orthorhombic Ga2IrSr (#59)
functional: DFT (r2SCAN)
average Bader charge of Sr: 1.37 e
average Bader charge of Ir: -1.65 e
average Bader charge of Ga: 0.14 e

monoclinic InRhBa2 (#8)
functional: r2SCAN+rVV10
average Bader charge of Ba: 0.82 e
average Bader charge of Rh: -1.32 e
average Bader charge of In: -0.32 e

monoclinic CH4MoN2O4 (#13)
functional: r2SCAN+rVV10
average Bader charge of Mo: 2.78 e
average Bader charge of C: 2.05 e
average Bader charge of O: -1.05 e
average Bader charge of N: -1.29 e
average Bader charge of H: 0.48 e

monoclinic BiLa4As2P (#10)
functional: r2SCAN+rVV10
average Bader charge of La: 1.65 e
average Bader charge of Bi: -1.48 e
average Bader charge of As: -1.69 e
average Bader charge of P: -1.75 e

cubic ordered CsSn0.5Ge0.5Br3 (#225)
functional: r2SCAN+rVV10
average Bader charge of Cs: 0.88 e
average Bader charge of Sn: 1.19 e
average Bader charge of Ge: 0.99 e
average Bader charge of Br: -0.65 e

tetragonal RhCdAgF6 (#102)
functional: DFT (r2SCAN)
average Bader charge of Ag: 0.84 e
average Bader charge of Cd: 1.54 e
average Bader charge of Rh: 1.67 e
average Bader charge of F: -0.68 e

tetragonal Ga2AuBaGe (#99)
functional: DFT (r2SCAN)
average Bader charge of Ba: 1.27 e
average Bader charge of Au: -1.03 e
average Bader charge of Ga: -0.03 e
average Bader charge of Ge: -0.18 e

monoclinic NpSr2Rb2S6 (#12)
functional: r2SCAN+rVV10
average Bader charge of Rb: 0.82 e
average Bader charge of Sr: 1.52 e
average Bader charge of Np: 2.05 e
average Bader charge of S: -1.12 e

tetragonal Au5Ca2Ge2 (#123)
functional: DFT (r2SCAN)
average Bader charge of Ca: 1.46 e
average Bader charge of Au: -0.62 e
average Bader charge of Ge: 0.09 e

KTlWS4 (P21/m)
functional: r2SCAN+rVV10
average Bader charge of K: 0.83 e
average Bader charge of Tl: 0.71 e
average Bader charge of W: 1.80 e
average Bader charge of S: -0.83 e

orthorhombic Ni4Sc5Ge4Si2 (#71)
functional: DFT (r2SCAN)
average Bader charge of Sc: 1.55 e
average Bader charge of Ni: -0.55 e
average Bader charge of Ge: -0.86 e
average Bader charge of Si: -1.04 e

C36 Laves phase Cr2Ti
functional: DFT (r2SCAN)
average Bader charge of Ti: 1.28 e
average Bader charge of Cr: -0.64 e